Formula	Space group	Case	Functional	Remark	Result
amorphous-phase SrTiO3	-	reaction Sr-O + HF → Sr-F + H-O of one molecule with one Sr-O bond, site: one bond selected for low TS energy, length: 2.55 Å, attacked Sr neighbours: 6 O, leaving O neighbours: 1 Ti + 3 Sr, angles to the bond at O: 93°, 100°, 143°	PBE0-D3(BJ) on r2SCAN+rVV10 geometries	a learned potential made the glass; the molecule falls apart with no barrier; the attacked bond doesn't fully break	calculated gap of the cell at Γ (in the product) 5.39 eV
hydroxylated monoclinic HfO2 (001) with a bridging OH density of 7.6 nm⁻²	-	reaction O-H* + (O)2GaMe* → (O)3Ga* + CH4 (later ligand exchange; following O-H* + GaMe3 → O-GaMe2* + CH4 and then O-H* + O-GaMe2* → (O)2GaMe* + CH4; the grafted Ga is bonded to three O of the surface), computational cell spanning 1.06 nm^2	RPBE//r2SCAN+rVV10	not checked against measurements; may be largely strain	reaction energy (to the separated products) 1.08 eV; reaction energy (to the adsorbed products, before desorption) 1.17 eV; desorption energy of the gaseous product -0.08 eV
an SnS-type monolayer of SiGeSeTe (Si and Se above, Ge and Te below)	-	uniform polarization reversal at fixed lattice	r2SCAN+rVV10	not checked against measurements; the gap closes away from the polar form, so it's sensitive to the k-mesh	switching barrier 513.95 meV per 4-atom cell
arsenic vacancy (V_As) close to the interface of indium-terminated InAs(001) with Al2O3	-	8.2 Å into the InAs from interface 2, the lower cation-terminated (001) face of InAs against Al2O3, at a site bonded to 4 In	HSE06	one site in one model; one charge is only metastable; a charge may be bound only by the small cell; this method missed its lab check	transition level above valence band of InAs (-1/-2) 1.18 eV; transition level below conduction band of InAs (-1/-2) -0.93 eV; transition level above valence band of amorphous Al2O3 (-1/-2) 2.98 eV; transition level below conduction band of amorphous Al2O3 (-1/-2) 2.46 eV
(111) face of bare rhodium	-	ordered monolayer of the phosphonic acid C10H6F17O3P (R-PO(OH)2 → RPO3H* + ½ H2, R = 1H,1H,2H,2H-perfluorodecyl), 1-molecule cell, 2.68 molecules/nm²	r2SCAN+rVV10 on rev-vdW-DF2 geometries	this kind of calculation missed its lab check; such changes were mostly too negative	change in work function on coating -0.03 eV
zinc-blende SiC	-	O–vacancy defect pair (O_C–Vac_Si), minimum-energy configuration at every charge state	r²SCAN	not checked against measurements	lowest principal value of the elastic dipole (positive if it expands the crystal) (charge -1, Fermi level at the valence band top) -6.2 eV; middle principal value of the elastic dipole (positive if it expands the crystal) (charge -1, Fermi level at the valence band top) 0.6 eV; highest principal value of the elastic dipole (positive if it expands the crystal) (charge -1, Fermi level at the valence band top) 2.7 eV
Ta4N5	I4/m	Bi substitutional on Ta (Bi_Ta), chemical-potential range limited by precipitation of the pure elements or by vacancies forming spontaneously, without other compounds as competing phases	PBEsol on r2SCAN geometries	not checked against measurements	solution energy (Ta-rich, Bi from bulk Bi) 7.78 eV; solution energy (N-rich, Bi from bulk Bi) 4.95 eV
MFM capacitor at V = 0 (film: Pca21 HfO2 (001), both electrodes: W (110))	-	8 cation planes thick, bcc W strained to fit the film, abrupt single-domain model, polarization counted from cubic fluorite, with 1 O added for each outermost cation at its top interface, polarized away from the top interface, at the interface that the polarization points away from	r2SCAN+rVV10	not checked against measurements	areal density of contacts from the film's O to the electrode's W 35.7 per nm²; shortest length of contacts from the film's O to the electrode's W 1.94 Å; mean length of contacts from the film's O to the electrode's W 2.13 Å; areal density of contacts from the film's Hf to the electrode's W 22.9 per nm²; shortest length of contacts from the film's Hf to the electrode's W 3.12 Å; mean length of contacts from the film's Hf to the electrode's W 3.65 Å
H2(ads) on freestanding ML-WS2	-	molecular adsorbate, areal density 0.72 nm⁻²	RPBE-D3//r2SCAN+rVV10	not checked against measurements	adsorption energy (negative if bound) -0.06 eV
SnSe2 under ZrSSe (S-Zr-Se from the bottom), AbC BaC-stacked bilayer	-	stacking listed bottom to top, anions in uppercase, layers strained to a common in-plane lattice constant	rev-vdW-DF2	not checked against measurements	valence band maximum relative to the vacuum above -6.093 eV; conduction band minimum relative to the vacuum above -5.485 eV
acetylacetone (enol) adsorbed on hydroxylated α-Al2O3(1-102), with 4.1 terminal OH and 4.1 bridging OH per nm²	-	molecular adsorbate, areal density 0.82 nm⁻²	rev-vdW-DF2//r2SCAN+rVV10	not checked against measurements; at best metastable, as a reacted form is lower in r2SCAN+rVV10	adsorption energy (negative if bound) -1.50 eV
(2×1)-reconstructed Si(100) surface with each dimer atom capped by a single H	-	band of the bend of CH bonded to two C (mixed with the C-O stretch of O bonded to C and Ir; the higher in wavenumber of 2 such; 2 modes per cell) at the reacting site after the step Si-H* + Ir(acac)3 → Si-Ir(acac)2* + Hacac, slab model with a cell area of 1.2 nm²	rev-vdW-DF2	the product may have lower forms	harmonic wavenumber (intensity-weighted mean) 1183 cm-1
zinc-blende CdTe	F-43m	interstitial Ti (Ti_i)	HSE06	-	distance from the Ti atom to its nearest neighbour, Te (charge +3) 2.72 Å; distance from the Ti atom to its nearest neighbour, Te (charge +2) 3.09 Å; distance from the Ti atom to its nearest neighbour, Cd (charge +1) 3.00 Å
bare Cu(111)	-	Cl atom (in Cl2MoO; bonded to Mo, and to Cu of the surface; one of 2 alike) of the adsorbed product of the step MoO2Cl2 → MoOCl2* + O*, coverage 1.14 per nm²	r2SCAN+rVV10	not fully relaxed in its magnetic state; the product may have lower forms	bond length Cl-Mo 2.32 Å; bond length Cl-Cu (to the surface) 2.46 Å; height above the adsorbate-free surface's top heavy atom 2.6 Å
beta-Si3N4	-	C–H defect pair (C_N–H_i), on N bonded to 3 Si at 1.73 Å on average, magnetization 0 μB per cell at charge +2 and 1 μB per cell at charge +1, not the lowest-energy form at charge +1	DD-r2SCAN	a lower electronic state was found; one charge is never the lowest (negative U); the pair isn't bound at some charges; such values missed their lab check	relaxation energy (charge +2, from the geometry of charge +1) 1.43 eV; relaxation energy (charge +1, from the geometry of charge +2) 3.56 eV
orthorhombic GeSe	-	interstitial Ag (Ag_i)	r2SCAN+rVV10 with HSE06 band edges	a lower state may be missing	zero phonon line (hole capture at charge -1) 0.85 eV; relaxation energy (hole capture at charge -1) 0.31 eV; classical barrier to nonradiative capture (hole capture at charge -1) 0.23 eV
wurtzite AlN	P63mc	Sc on Al's site next to a vacancy of N, in its lowest form at each charge	HSE06	not checked against measurements	relaxation volume (charge 0) 4.6 Å³; slope of the formation energy with tensile biaxial strain in the (001) plane (charge 0) -173 meV/%; slope of the formation energy with tensile strain under uniaxial stress along [100] (charge 0, minimum over orientations) -98 meV/%; slope of the formation energy with tensile strain under uniaxial stress along [100] (charge 0, maximum over orientations) -43 meV/%
(111) face of bare gold	-	ordered monolayer of the phosphonic acid C6H7O3P (R-PO(OH)2 → RPO3* + H2, R = phenyl), 1-molecule cell, 3.43 molecules/nm²	optB88-vdW on rev-vdW-DF2 geometries	not checked against measurements; noisy by about 0.05 eV; without the herringbone reconstruction	work function of the uncoated surface 5.49 eV
the reaction NiCl2* → NiCl* + Cl* on Al/Ni-terminated NiAl(110) precovered with 5.3 C2H5 per nm²	-	0.94 nm² cell	harmonic transition-state theory on rev-vdW-DF2	this method missed its lab check on clean surfaces' barriers; the layer has a lower arrangement that the search missed; the saddle has no imaginary mode on a rigid slab; counts from the reactant's rearranged layer; the top may be too high, as its layer is in a higher form than the reactant's	log10 of the reaction probability per collision from the gas (300 °C, if the layer doesn't block it) 0.0
Pd diffusion in bulk Ir	-	-	RPBE	the same calculation in r2SCAN missed its lab check	migration barrier of the pair of substitutional Pd and a vacancy on Ir sites 2.44 eV
a-Al2O3-coated a-InGaZnO4	-	O atom (bonded to 3 Al at 1.72 to 1.93 Å; 2.9 Å from the defect's centre; 2.9 Å into the amorphous Al2O3 from the interface) at an O vacancy with 2 N in place of 2 O beside it (charge +3; spin moment 1 μB; 0.5 Å into the amorphous Al2O3 from the interface) in a stack	PBEsol ΔSCF on HSE06 geometries	atoms' shifts narrowly missed their lab check; one small model of the interface; the mean of any spin-split line; includes a wider rearrangement of the stack; an unsure alignment; atoms move off their sites	core-level O 1s binding-energy shift (relative to the mean line inside the amorphous Al2O3 without the defect) 0.84 eV
a-In–Ga–Zn–O with cation ratio In:Ga:Zn = 3:1:1	-	H atom (neighbours In at 1.71 Å (which has 3 O); nearest O at 2.35 and 2.47 Å) at an O vacancy holding one H (charge -1; as H on metal; the missing O was bonded to 3 In and 1 Ga; nearest metals Ga at 1.6 Å, In at 1.8 Å, In at 2.3 Å, In at 2.7 Å and In at 3.4 Å)	LAK on r2SCAN geometries	such values missed their lab check, which had only other elements; a learned potential made the glass; metals trap two of the electrons, and in HSE06 such forms are almost never as stable as charge +1	quadrupole coupling C_Q of ²H 0.070 MHz; field-gradient asymmetry η 0.09
In2O3 with an amorphous structure	-	O atom (bonded to 3 In; 3.06 Å from the defect) at an O vacancy (charge +2; the missing O was bonded to 4 In; nearest metals In at 2.5 Å, In at 2.5 Å, In at 2.5 Å, In at 2.7 Å and In at 3.5 Å)	HSE06 on r2SCAN geometries	such values missed their lab check; a learned potential made the glass	quadrupole coupling C_Q of ¹⁷O 5.96 MHz
α-cristobalite SiO2(101) with 4.9 single silanols per nm²	-	band of the O-H stretch of OH bonded to Y (one mode per cell) at the reacting site before the step Y-O-H* + HfCl4 → Y-O-HfCl3* + HCl (earlier: YCp3 binds at O-H and loses Cp as CpH, then H2O replaces the grafted group's Cp with OH, releasing CpH (twice)), 1.6 nm² cell	GGA-PBEsol	not checked against measurements; one OH had gained or lost an atom beforehand, which the equation doesn't show; rough, from few k-points	infrared intensity (per cell, summed over both in-plane directions) 7.8 km/mol
hydroxylated rutile-phase SnO2(110) bearing 4.7 terminal and 4.7 bridging OH groups per nm²	-	reaction OH* + EtOH → OEt* + H2O (surface group's replacement), 1.29 nm² simulation cell	RPBE//r2SCAN+rVV10	not checked against measurements; a lower path may exist; sensitive to the slab's thickness	activation barrier (from the adsorbed state) 0.89 eV; transition-state energy (relative to the separated reactants) 0.77 eV; reverse barrier (from the adsorbed products) 0.43 eV
an extra Ta atom in amorphous Si2N2O	-	charge 0, mean over cells	PBEsol on r2SCAN geometries	not checked against measurements; a learned potential made the glass; a lower path may be missing; a saddle is unconfirmed; the guest binds to a flaw of the glass in some cells	barrier to migrate 10 Å from its lowest site 4.94 eV
wurtzite GaN	P63mc	interstitial O (O_i), charge -2, C3v symmetry, local vibrational mode: the 2nd highest of 3 found about its light atoms, in a phonon gap	r²SCAN	-	share of the mode's kinetic energy (on the defect's O) 0.47; share of the mode's kinetic energy (on a Ga 1.90 Å from the defect's O, the highest in share of 3 such) 0.08; share of the mode's kinetic energy (on a Ga 1.90 Å from the defect's O, the 2nd highest in share of 3 such) 0.08; share of the mode's kinetic energy (on a Ga 1.90 Å from the defect's O, the 3rd highest in share of 3 such) 0.08; share of the mode's kinetic energy (on a nearby N, the highest in share of 3 such) 0.03; share of the mode's kinetic energy (on a nearby N, the 2nd highest in share of 3 such) 0.03
loss of one H atom from adsorbed (CH3)2NNH2 to the Mo(110) surface, leaving CH3N(CH2)NH2* and H*, at a PF3 precoverage of 3.6 per nm²	-	periodic surface cell of 1.12 square nanometres	r2SCAN+rVV10//rev-vdW-DF2	the same calculation in rev-vdW-DF2 missed its lab check on clean surfaces' barriers	activation barrier from the adsorbed reactant 0.66 eV; energy of the transition state less that on the clean surface, both relative to the gas -0.28 eV
2-atom Co cluster on bare CoSi2(111), ending in a Si-Co-Si trilayer	-	best structure from the search, no reaction with the substrate	r2SCAN+rVV10	this method missed its lab check; the flat form isn't level; the reference is hcp Co, though this method puts fcc lower	energy per atom relative to the bulk metal 0.19 eV
A-type La2O3	-	Si–vacancy defect pair (Si_La–Vac_O), charge +3, on the O site with 6 La at 2.73 Å and the O site with 4 La at 2.37 to 2.45 Å, atom: O with 1 Si at 1.68 Å and 3 La at 2.45 to 2.51 Å, 1.7 Å from the defect	HSE06 ΔSCF on r2SCAN geometries	such values missed their lab check	core-level O 1s binding-energy shift (relative to the same site in the perfect crystal) 1.68 eV; core-level O 1s binding-energy shift (relative to the mean over O's sites in the perfect crystal) 1.81 eV
the reaction SiCl4* → SiCl3* + Cl* on Si-terminated tetragonal WSi2(112) precovered with 6.4 Br per nm²	-	1.24 nm² cell	harmonic transition-state theory on RPBE//rev-vdW-DF2	the layer has a lower arrangement that the search missed; the surface itself rearranges; counts from the reactant's rearranged layer; the top may be too high, as its layer is in a higher form than the reactant's; may be too fast, as any rise to the separated fragments isn't counted	log10 of the reaction probability per collision from the gas (300 °C, if the layer doesn't block it) -35.6
Ni3Si	Pm-3m	Ge substitutional on Ni (Ge_Ni), chemical-potential range limited by precipitation of the pure elements or by vacancies forming spontaneously, without other compounds as competing phases	PBEsol on r2SCAN geometries	not checked against measurements	solution energy (Ni-rich, Ge from bulk Ge) 0.55 eV; solution energy (Si-rich, Ge from bulk Ge) -0.16 eV